{"compound": "Y4CoSe2S", "space_group": "P2/m", "method": "DFT (r2SCAN)", "mean Bader basin volume (Y) [Å³]": 16.2, "mean Bader basin volume (Co) [Å³]": 29.7, "mean Bader basin volume (Se) [Å³]": 31.9, "mean Bader basin volume (S) [Å³]": 28.0}
{"compound": "BaEr2NiO5", "space_group": "Immm", "method": "r2SCAN+U", "mean Bader basin volume (Ba) [Å³]": 22.7, "mean Bader basin volume (Er) [Å³]": 12.6, "mean Bader basin volume (Ni) [Å³]": 8.4, "mean Bader basin volume (O) [Å³]": 12.8}
{"compound": "Pt5ZnGe", "space_group": "P4/mmm", "method": "DFT (r2SCAN)", "mean Bader basin volume (Pt) [Å³]": 17.7, "mean Bader basin volume (Zn) [Å³]": 9.9, "mean Bader basin volume (Ge) [Å³]": 11.2}
{"compound": "Sc4AgInGa2", "space_group": "R-3m", "method": "DFT (r2SCAN)", "mean Bader basin volume (Sc) [Å³]": 12.5, "mean Bader basin volume (Ag) [Å³]": 26.4, "mean Bader basin volume (In) [Å³]": 30.1, "mean Bader basin volume (Ga) [Å³]": 26.8}
{"compound": "Y2IrSi2", "space_group": "C2/m", "method": "DFT (r2SCAN)", "mean Bader basin volume (Y) [Å³]": 16.0, "mean Bader basin volume (Ir) [Å³]": 24.6, "mean Bader basin volume (Si) [Å³]": 20.7}
{"compound": "La5Ir2Ge", "space_group": "I4/mcm", "method": "DFT (r2SCAN)", "mean Bader basin volume (La) [Å³]": 24.9, "mean Bader basin volume (Ir) [Å³]": 30.1, "mean Bader basin volume (Ge) [Å³]": 36.2}
{"compound": "W2RhIr", "space_group": "Pmm2", "method": "DFT (r2SCAN)", "mean Bader basin volume (W) [Å³]": 13.5, "mean Bader basin volume (Rh) [Å³]": 15.1, "mean Bader basin volume (Ir) [Å³]": 16.9}
{"compound": "Pd3Sn2As", "space_group": "Cmc2_1", "method": "DFT (r2SCAN)", "mean Bader basin volume (Pd) [Å³]": 18.4, "mean Bader basin volume (Sn) [Å³]": 20.4, "mean Bader basin volume (As) [Å³]": 17.7}